## the reaction CH3* → CH2* + H* on Al/Rh-terminated RhAl(110) precovered with 7.9 CH3 per nm², 1.01 nm² cell
harmonic transition-state theory on RPBE//rev-vdW-DF2 results
log10 of the forward rate constant in s⁻¹ at 200 °C: 4.1
log10 of the forward rate constant in s⁻¹ at 300 °C: 5.6
log10 of the forward rate constant in s⁻¹ at 400 °C: 6.7
log10 of the reverse reaction rate per site in s⁻¹ at unit coverages and 300 °C: 7.1

## reaction CpH* → cyclo[CCH2CHCHCH]* + H* on Hf/N-terminated HfN(100)
harmonic transition-state theory on RPBE//rev-vdW-DF2 results
log10 of the forward rate constant in s⁻¹ at 200 °C: -0.3
log10 of the forward rate constant in s⁻¹ at 300 °C: 2.3
log10 of the forward rate constant in s⁻¹ at 400 °C: 4.1
log10 of the reverse reaction rate per site in s⁻¹ at unit coverages and 300 °C: 6.6
log10 γ at 300 °C, γ = reaction probability per gas-surface collision: -10.2

## Si<sub>3</sub>H<sub>8</sub>* → SiH<sub>3</sub>SiH<sub>2</sub>SiH<sub>2</sub>* + H* on Co/Si-terminated CoSi(100) with 1.9 Cp/nm² preadsorbed, surface cell area 1.56 nm²
harmonic transition-state theory on RPBE//rev-vdW-DF2 results
remark: an adsorbate has partly split; an adsorbed state may be short-lived; it may split as it lands
log10 of the forward rate constant in s⁻¹ at 200 °C: 11.1
log10 of the forward rate constant in s⁻¹ at 300 °C: 11.6
log10 of the forward rate constant in s⁻¹ at 400 °C: 11.9

## surface reaction Ir(acac)2(ads) → Ir(acac)(ads) + acac(ads) on Ir(100), acac: acetylacetonate
harmonic transition-state theory on r2SCAN+rVV10//rev-vdW-DF2 results
remark: the same calculation in rev-vdW-DF2 missed its lab check on barriers; the barrier may be far too high, as the path may not begin at the reactant's lowest pose
log10 of the forward rate constant in s⁻¹ at 200 °C: 4.7
log10 of the forward rate constant in s⁻¹ at 300 °C: 6.1
log10 of the forward rate constant in s⁻¹ at 400 °C: 7.1
log10 of the reverse reaction rate per site in s⁻¹ at unit coverages and 300 °C: 3.0

## the reaction Ta(cyclo[CCHCHCHCH])(Cp)* → Ta(Cp)* + cyclo[CCHCHCHCH]* on Si-terminated TaSi2(10-12)
harmonic transition-state theory on optB88-vdW//rev-vdW-DF2 results
remark: the same calculation in rev-vdW-DF2 missed its lab check on barriers; an adsorbate's ring lies on the surface, and has nearly left its metal
log10 of the forward rate constant in s⁻¹ at 200 °C: 4.7
log10 of the forward rate constant in s⁻¹ at 300 °C: 6.2
log10 of the forward rate constant in s⁻¹ at 400 °C: 7.3

## reaction Ru(EtCp)(dmpd)* + O* → Ru(cyclo[C(CH2CH3)CCHCHCH])(dmpd)* + OH* on Ru(10-15) precovered with 5.9 O per nm², 1.69 nm² cell, dmpd: 2,4-dimethylpentadienyl
harmonic transition-state theory on rev-vdW-DF2 results
remark: this method missed its lab check on clean surfaces' barriers; the layer rearranges into a higher form than its reference, and a lower one may exist; the barrier may be far too high, as the path may not begin at the reactant's lowest pose; the search may have missed a lower arrangement of the layer; may be too fast, as any rise to the separated fragments isn't counted
log10 k<sub>fwd</sub> (s⁻¹ per site, unit coverages) at 200 °C: -3.2
log10 k<sub>fwd</sub> (s⁻¹ per site, unit coverages) at 300 °C: -0.4
log10 k<sub>fwd</sub> (s⁻¹ per site, unit coverages) at 400 °C: 1.5

## dissociation AlH(CH<sub>3</sub>)<sub>2</sub>* → Al(CH<sub>3</sub>)<sub>2</sub>* + H* on the mixed Al/Ni-terminated NiAl(110) surface precovered with 2.4 dmap per nm², 1.64 nm² cell, dmap: 1-dimethylamino-2-propoxide
harmonic transition-state theory on optB88-vdW//rev-vdW-DF2 results
remark: the same calculation in rev-vdW-DF2 missed its lab check on clean surfaces' barriers; the layer rearranges into a higher form than its reference, and a lower one may exist; an adsorbed state may be short-lived; the layer has a lower arrangement that the search missed; only an estimate, as no saddle converged
log10 of the forward rate constant in s⁻¹ at 200 °C: 12.9
log10 of the forward rate constant in s⁻¹ at 300 °C: 12.8
log10 of the forward rate constant in s⁻¹ at 400 °C: 12.7

## the reaction TiCpCl2* → TiCpCl* + Cl* on Si/Ti-terminated Ti5Si3(0001)
harmonic transition-state theory on RPBE//rev-vdW-DF2 results
remark: the program warned about an electronic state; an adsorbate's ring lies on the surface, and has nearly left its metal
log10 of the forward rate constant in s⁻¹ at 200 °C: 9.4
log10 of the forward rate constant in s⁻¹ at 300 °C: 10.0
log10 of the forward rate constant in s⁻¹ at 400 °C: 10.4

## CH<sub>3</sub>CCHCCH<sub>2</sub>* → CH<sub>3</sub>CCHCCH* + H* on the Sc/Si-terminated ScSi(010) surface (lattice constants c < a < b)
harmonic transition-state theory on rev-vdW-DF2 results
remark: this method missed its lab check on barriers
log10 of the forward rate constant in s⁻¹ at 200 °C: 4.7
log10 of the forward rate constant in s⁻¹ at 300 °C: 6.2
log10 of the forward rate constant in s⁻¹ at 400 °C: 7.4
log10 of the reverse reaction rate per site in s⁻¹ at unit coverages and 300 °C: 5.9

## reaction OH* → H* + O* on Ru/Si-terminated CsCl-type RuSi(110) precovered with 12.3 Si per nm², surface cell area 0.97 nm²
harmonic transition-state theory on optB88-vdW//rev-vdW-DF2 results
remark: the same calculation in rev-vdW-DF2 missed its lab check on clean surfaces' barriers
log10 of the forward rate constant in s⁻¹ at 200 °C: 6.9
log10 of the forward rate constant in s⁻¹ at 300 °C: 7.9
log10 of the forward rate constant in s⁻¹ at 400 °C: 8.6
log10 of the reverse reaction rate per site in s⁻¹ at unit coverages and 300 °C: -3.8

## reaction Nb(CH<sub>3</sub>)<sub>3</sub>Cl<sub>2</sub>* + H* -> Nb(CH<sub>3</sub>)<sub>3</sub>Cl* + HCl* on silicon-terminated NbSi<sub>2</sub>(10-12) precovered with 9.8 H/nm², surface cell area 1.53 nm²
harmonic transition-state theory on rev-vdW-DF2 results
remark: this method missed its lab check on clean surfaces' barriers; the layer rearranges into a higher form than its reference, and a lower one may exist; the barrier may be too low, as DFT didn't follow the whole path; DFT didn't follow the whole path; may be too fast, as any rise to the separated fragments isn't counted
log10 k<sub>fwd</sub> (s⁻¹ per site, unit coverages) at 200 °C: -4.2
log10 k<sub>fwd</sub> (s⁻¹ per site, unit coverages) at 300 °C: -1.1
log10 k<sub>fwd</sub> (s⁻¹ per site, unit coverages) at 400 °C: 1.1

## the reaction Si2Cl6* → 2 SiCl3* on Si-terminated IrSi(011) (axes b < a < c) precovered with 19.1 Ir per nm², 1.57 nm² cell
harmonic transition-state theory on RPBE//rev-vdW-DF2 results
remark: the surface itself rearranges; DFT didn't follow the whole path; the saddle is mainly another motion than the bond's breaking; may be too fast, as any rise to the separated fragments isn't counted; the reactant is unbound in this method, so this means little
log10 of the forward rate constant in s⁻¹ at 200 °C: 2.3
log10 of the forward rate constant in s⁻¹ at 300 °C: 4.1
log10 of the forward rate constant in s⁻¹ at 400 °C: 5.3

## the reaction CH3OH* → CH3* + OH* on Mo(110) precovered with 4.5 N(CH3)2 per nm², 1.12 nm² cell
harmonic transition-state theory on rev-vdW-DF2 results
remark: this method missed its lab check on clean surfaces' barriers; the layer rearranges into a higher form than its reference, and a lower one may exist; only an estimate, as no saddle converged
log10 of the forward rate constant in s⁻¹ at 200 °C: 4.8
log10 of the forward rate constant in s⁻¹ at 300 °C: 6.3
log10 of the forward rate constant in s⁻¹ at 400 °C: 7.3
log10 of the reverse reaction rate per site in s⁻¹ at unit coverages and 300 °C: -7.2
log10 γ (reaction probability per gas-phase collision with the surface, no blocking by the layer, 300 °C): -7.1

## the reaction SiHCl3* → SiHCl2* + Cl* on Ni/Si-terminated NiSi(111) precovered with 1.9 (EtCp) per nm², 1.54 nm² cell
harmonic transition-state theory on rev-vdW-DF2 results
remark: this method missed its lab check on clean surfaces' barriers; the layer rearranges into a higher form than its reference, and a lower one may exist
log10 of the forward rate constant in s⁻¹ at 200 °C: 1.2
log10 of the forward rate constant in s⁻¹ at 300 °C: 3.1
log10 of the forward rate constant in s⁻¹ at 400 °C: 4.5
log10 of the reverse reaction rate per site in s⁻¹ at unit coverages and 300 °C: -9.7
log10 γ (reaction probability per gas-phase collision with the surface, no blocking by the layer, 300 °C): -8.6

## the reaction SiFI2* → SiFI* + I* on Si-terminated ZrSi2(021) (axes c < a < b)
harmonic transition-state theory on rev-vdW-DF2 results
remark: this method missed its lab check on barriers
log10 of the forward rate constant in s⁻¹ at 200 °C: 10.7
log10 of the forward rate constant in s⁻¹ at 300 °C: 11.1
log10 of the forward rate constant in s⁻¹ at 400 °C: 11.3
log10 of the reverse reaction rate per site in s⁻¹ at unit coverages and 300 °C: 2.7

## the reaction Cu(dmap)2* → Cu(CH3N(CH3)CH2CH(CH2)O)(dmap)* + H* on Al-terminated θ-CuAl2(001) precovered with 16.4 H per nm², 1.83 nm² cell, dmap: 1-dimethylamino-2-propoxide
harmonic transition-state theory on optB88-vdW//rev-vdW-DF2 results
remark: the same calculation in rev-vdW-DF2 missed its lab check on clean surfaces' barriers; the surface itself rearranges; a bond is so stretched that an adsorbate may be little more than its pieces; the layer rearranges into a higher form than its reference, and a lower one may exist; an adsorbed state may be short-lived; it may split as it lands; the barrier may be far too high, as the path may not begin at the reactant's lowest pose; may include a further rebuilding of the surface; may be too fast, as any rise to the separated fragments isn't counted
log10 of the forward rate constant in s⁻¹ at 200 °C: -21.0
log10 of the forward rate constant in s⁻¹ at 300 °C: -14.9
log10 of the forward rate constant in s⁻¹ at 400 °C: -10.6